interstitial carbon close to the interface of SiO2 with the (11-20) face of 4H-SiC, interface 1, 4.7 Å inside the a-SiO2, the +2 charge state binding to 2 O and 1 Si, the -2 state to 1 O and 2 Si / DFT (r2SCAN) (remark: one site in one model; a metastable level in HSE06; includes a wider rearrangement of the stack; the defect moves or rebonds away from this site; not converged with the cell's size; the same calculation in HSE06 missed its lab check) / thermodynamic charge-state transition energy (+2/+1) measured from the valence band top of 4H-SiC: 1.72 eV / thermodynamic charge-state transition energy (+1/0) measured from the valence band top of 4H-SiC: 0.32 eV